Simulation summary

Within LAK on r2SCAN geometries, a Ga atom (bonded to 4 O; 3.34 Å from the defect) at an O vacancy holding one H (charge +1; as H on metal; the missing O was bonded to 1 In, 1 Ga and 2 Zn; nearest metals Ga at 1.9 Å, Zn at 2.3 Å, Zn at 2.4 Å, In at 2.5 Å and Zn at 3.2 Å) in amorphous InGaZnO4 (a-InGaZnO4) (remark: such values missed their lab check; a learned potential made the glass) is found to have a ⁷¹Ga NMR quadrupolar coupling parameter C_Q of 6.8 MHz. Within rev-vdW-DF2//r2SCAN+rVV10, NH adsorbed on silanol-terminated α-quartz SiO2(0001), 9.7 geminal Si–OH nm⁻² (intact molecule, surface coverage 0.70 nm^-2) (remark: the same calculation in r2SCAN+rVV10 missed its lab check; at best metastable, as a reacted form is lower in r2SCAN+rVV10) is found to have an adsorption energy, defined as E(adsorbate/surface) − E(surface) − E(free adsorbate) of -0.69 eV. gaseous YMeCl2⁺ (doublet, cation of: dichloro(methyl)yttrium) was studied in ωB97X-D3(BJ), where its Hirshfeld charge q(Y) equals 1.07 e, its total Hirshfeld charge of the methyl group equals 0.29 e, its Hirshfeld atomic charge of each Cl equals -0.18 e, its unpaired spin population on yttrium from Hirshfeld analysis equals 0.17, its spin population on the CH₃ ligand from Hirshfeld analysis equals 0.83 and its integrated spin density on each Cl atom (Hirshfeld partitioning) equals 0.00. Within transition-state theory with Eckart tunneling on PBE0-D3(BJ)//ωB97X-D3(BJ), the gas-phase ligand exchange MoF6 + Al(N(CH3)2)3 → Mo(N(CH3)2)F5 + Al(N(CH3)2)2F (remark: not checked against measurements; overstated, as the saddle lies below the reactants) is found to have a common logarithm of the high-pressure limiting rate coefficient in cm³ molecule⁻¹ s⁻¹ at 100 °C of -11.3, a common logarithm of the high-pressure limiting rate coefficient in cm³ molecule⁻¹ s⁻¹ at 200 °C of -12.0, a common logarithm of the high-pressure limiting rate coefficient in cm³ molecule⁻¹ s⁻¹ at 300 °C of -12.4 and a common logarithm of the high-pressure limiting rate coefficient in cm³ molecule⁻¹ s⁻¹ at 400 °C of -12.7. an isolated pair of neutral O and Se atoms (lowest electronic state found, relative to the separate atoms) was studied in scalar-relativistic Hartree-Fock (remark: not checked against measurements), where its energy relative to the separated atoms at R = 0.45 Å equals 767.1 eV, its energy relative to the separated atoms at R = 0.5 Å equals 563.8 eV, its energy relative to the separated atoms at R = 0.6 Å equals 324.9 eV, its energy relative to the separated atoms at R = 0.7 Å equals 197.7 eV, its energy relative to the separated atoms at R = 0.8 Å equals 117.9 eV and its energy relative to the separated atoms at R = 0.9 Å equals 67.51 eV. Within RPBE//r2SCAN+rVV10, initially bare TiN(100), after replacing 1.4 N per nm² by 3 Cl each (0.71 nm² cell) is found to have an E_vac − EF of 4.96 eV and a Δφ vs. the unmodified surface of 2.32 eV. An oxygen interstitial (O_i) in monoclinic zirconia (P2_1/c, No. 14) (charge -1, spin 1/2, about C1 symmetry, nucleus: O with 2 O at 2.04 to 2.32 Å and 3 Zr at 2.11 to 2.36 Å, part of the defect and with the most spin) was studied in DD-PBE0 on HSE06 geometries (remark: this charge is never the stable one), where its isotropic hyperfine parameter a for ¹⁷O equals -52.1 MHz, its ¹⁷O axial hyperfine parameter b with A∥ = a + 2b equals -95.3 MHz, its quadrupolar coupling constant χ of oxygen-17 equals -8.43 MHz and its local spin population from Voronoi analysis equals 0.589 electrons. Within rev-vdW-DF2, Al-terminated RuAl(100) slab with adsorbed cyclo[C(CHC)CCHCHCH] (remark: this method missed its lab check) is found to have an energy of formation from CH4(g) and H2(g) of 8.80 eV.